Computed values

| Crystal | Space group | Functional | Remark | ω_max(Γ) [cm^-1] |
|---|---|---|---|---|
| AlInBSb3 | Imm2, no. 44 | PET-MAD-S 1.6 (machine-learned potential) | without LO-TO splitting | 495 |
| intermetallic Ru2PtCuAl2 | Cmmm, no. 65 | MACE-MPA-0 (machine-learned potential) | without LO-TO splitting | 299 |
| intermetallic MnNiSn | F-43m, no. 216 | SevenNet-0 (machine-learned potential) | without LO-TO splitting | 200 |
| TiZrSiGe | Pm, no. 6 | PET-OMat-S (machine-learned potential) | without LO-TO splitting | 358 |
| intermetallic Ca3Pd2Sn3 | C2/m, no. 12 | r2SCAN | without LO-TO splitting | 219 |
| intermetallic Zr2AuAg | I4/mmm, no. 139 | PBEsol | without LO-TO splitting | 211 |
| Sn2GeS2Se4 | C2/m, no. 12 | rVV10 | without LO-TO splitting | 277 |
| intermetallic Pd3Au8 | C2/m, no. 12 | PET-MAD-S 1.6 (machine-learned potential) | without LO-TO splitting | 150 |
| Pd5Se2 (palladium selenide) | C2/c, no. 15 | PBEsol | without LO-TO splitting | 225 |
| BaPt2GeBi | P21/m | PET-MAD-S 1.6 (machine-learned potential) | without LO-TO splitting | 201 |
| K2Li2SnTe4 (potassium lithium tin telluride) | Fmm2, no. 42 | MACE-MPA-0+D3(BJ) (machine-learned potential) | without LO-TO splitting | 353 |
| Ge5Si | C2/m | PET-OMAD-S (machine-learned potential) | without LO-TO splitting | 380 |
| Ag2SiSe3 | P2_1/c, no. 14 | PET-OMat-S (machine-learned potential) | without LO-TO splitting | 438 |
| intermetallic PtAuAg2 | P-6m2, no. 187 | MACE-MPA-0 (machine-learned potential) | without LO-TO splitting | 156 |
| intermetallic CaLa4Au5 | P4/mmm, no. 123 | PET-OMAD-S (machine-learned potential) | without LO-TO splitting | 175 |
| NbW3 | Fm-3m | PET-OMAD-S (machine-learned potential) | without LO-TO splitting | 232 |